Simulation summary

Pb1 V3 in Pm-3n, lattice parameters set to V3Ge values by PBEsol => DOS within ~0.2 eV of EF 1.194 states/eV per atom
Eu3PBi in P-6m2 by r2SCAN => DOS within ~0.2 eV of EF 0.571 states/eV per atom, spin polarization near the Fermi level 97.07 %, largest on-site spin moment 6.824 Bohr magnetons
B20 MnSi in P213, +1% uniaxial strain along [110] by PBEsol => DOS within ~0.2 eV of EF 0.663 states/eV per atom, spin polarization near the Fermi level -47.55 %, largest on-site spin moment 1.039 Bohr magnetons [experimental value: unstrained MnSi (B20, P213): ordered moment = 0.4 μB (for Mn, approximate, low-temperature helical phase)]
K2NiF4-type La2CoO4 by WC => DOS within ~0.2 eV of EF 0.327 states/eV per atom, spin polarization near the Fermi level -73.59 %, largest on-site spin moment 1.885 Bohr magnetons [experimental value: La2CoO4 (Cmce): ordered moment = 2.9 μB (for Co)]
Ni4MnGe3 in I4/mmm by WC (remark: doubtful) => DOS within ~0.2 eV of EF 1.185 states/eV per atom
copper by PBE => DOS within ~0.2 eV of EF 0.305 states/eV per atom, ⟨vF⟩ 10.89 10⁵ m/s, Voigt–Reuss–Hill shear modulus 50.24 GPa, Hill-averaged Young's modulus 134.4 GPa, second-order elastic constant C11 172.9 GPa, second-order elastic constant C12 120.7 GPa [experimental value: shear modulus = 46.4 GPa (polycrystal, 293 K, annealed electrolytic copper), Young's modulus = 117 GPa (fcc), C11 = 168 GPa (fcc, single crystal), C12 = 123 GPa (fcc, single crystal, 298 K)]
O1 S1 Sn1 in P4/nmm by LDA => DOS within ~0.2 eV of EF 0.472 states/eV per atom
C2 Nb1 Zr1 in P4/mmm by vdW-DF => DOS within ~0.2 eV of EF 0.332 states/eV per atom, ⟨vF⟩ 6.405 10⁵ m/s, Voigt–Reuss–Hill shear modulus 180.9 GPa, Hill-averaged Young's modulus 435.2 GPa, second-order elastic constant C11 471.2 GPa, second-order elastic constant C12 150.1 GPa [experimental value: Zr0.5Nb0.5C (alloy, Fm-3m): Young's modulus = 451 GPa (before irradiation)]
Ag2 Cd1 in I4/mmm, (001) in-plane biaxial strain of +1.5% by PBEsol => DOS within ~0.2 eV of EF 0.285 states/eV per atom, average in-plane stress (tensile positive) 1.381 GPa
Eu1 Ge2 Ni2 in I4/mmm, under uniaxial strain of -1% in the [110] direction by PBE (remark: doubtful) => DOS within ~0.2 eV of EF 1.318 states/eV per atom, spin polarization near the Fermi level 45.44 %
hexagonal close-packed zirconium by r2SCAN => DOS within ~0.2 eV of EF 0.843 states/eV per atom, ⟨vF⟩ 3.790 10⁵ m/s
dinickel germanide in P6_3/mmc by PBEsol => DOS within ~0.2 eV of EF 0.596 states/eV per atom
ordered PtNiSi0.5Ge1.5 in Pm by PBEsol => DOS within ~0.2 eV of EF 0.308 states/eV per atom
Fe1 Nb1 Te3 in P2_1/m, ↑↓↑↓ spin stacking of (010) planes by r2SCAN+rVV10 => DOS within ~0.2 eV of EF 0.315 states/eV per atom, largest on-site spin moment 2.635 Bohr magnetons
cubic tin monophosphide by WC => DOS within ~0.2 eV of EF 0.311 states/eV per atom, ⟨vF⟩ 14.29 10⁵ m/s
As1 Ga4 N3 in P3m1 by r2SCAN+rVV10 => DOS within ~0.2 eV of EF 0.097 states/eV per atom